DFT results

Formula & Symmetry & Method & Result \\
\hline
quadruple perovskite Ru4Cu3LaO12 & - & DFT (r2SCAN) & saturation magnetization 0.22 T; spin polarisation P(EF) -100 % \\
Na6Nb8O35P5 & R32 & DFT (r2SCAN) & saturation magnetization 0.017 T \\
CsLi2CeCl6 (cesium lithium cerium chloride) & R-3 & r²SCAN+U & saturation magnetization 0.036 T \\
CrU2Se6 (chromium uranium selenide) & P2_1/c & DFT (r2SCAN) & saturation magnetization 0.33 T; spin polarisation P(EF) 88 % \\